At the DFT (LDA) level, PbSiAs2 in I-42d, No. 122 shows a density of states within about 0.2 eV of the Fermi level of 0.036 states/eV per atom. According to DFT-r2SCAN, Ni3In in Pm-3m has a density of states within about 0.2 eV of the Fermi level of 0.689 states/eV per atom, a mean Fermi velocity of 2.979 10⁵ m/s, a spin polarisation near the Fermi level of -64.24 % and a largest spin moment on one atom of 0.354 μB. According to DFT-HSE06, Ir2Ni4In2C in P4/mmm, No. 123 has a density of states within about 0.2 eV of the Fermi level of 0.219 states/eV per atom. At the DFT-HSE06 level, CuAl2-type dichromium boride shows a density of states within about 0.2 eV of the Fermi level of 0.376 states/eV per atom. At the mBEEF level, Mo4CrMn3 in P4/mmm (+3% biaxial strain in the (001) plane, other dimensions held) (remark: doubtful) shows a density of states within about 0.2 eV of the Fermi level of 0.909 states/eV per atom, a spin polarisation near the Fermi level of 31.55 % and a largest spin moment on one atom of 3.157 μB. At the WC level, A15 V3Sn shows a density of states within about 0.2 eV of the Fermi level of 1.622 states/eV per atom. At the DFT-r2SCAN level, MnCo2Zn3 in Cmmm, No. 65 (biaxial ε∥ = +1%, (001) plane) shows a density of states within about 0.2 eV of the Fermi level of 0.489 states/eV per atom, a spin polarisation near the Fermi level of -50.71 % and a largest spin moment on one atom of 3.457 μB. According to DFT-PBEsol, Ag2Cu2Al in Imm2 (-3% uniaxial strain along [100], other dimensions held) has a density of states within about 0.2 eV of the Fermi level of 0.268 states/eV per atom and a uniaxial stress, positive in tension of -6.014 GPa. At the DFT-HSE06 level, Sc4ZrFe5 in P4/mmm (at 6 GPa) (remark: doubtful) shows a density of states within about 0.2 eV of the Fermi level of 0.616 states/eV per atom, a spin polarisation near the Fermi level of -27.86 % and a largest spin moment on one atom of 2.907 μB. According to TM, TiWRu3Co3 in P-4m2, No. 115 (biaxial ε∥ = +2%, (100) plane) has a density of states within about 0.2 eV of the Fermi level of 1.116 states/eV per atom. At the DFT-PBEsol level, PrAgAl3 in I4mm, No. 107 (biaxial ε∥ = +0.75%, (100) plane) shows a density of states within about 0.2 eV of the Fermi level of 1.781 states/eV per atom, a spin polarisation near the Fermi level of 81.72 %, a largest spin moment on one atom of 2.102 μB, an energy relative to the unstrained cell of 0.956 meV/atom and a mean in-plane stress, positive in tension of 1.035 GPa. According to MS0, MgYRh2Si2 in P-3m1, No. 164 has a density of states within about 0.2 eV of the Fermi level of 0.394 states/eV per atom.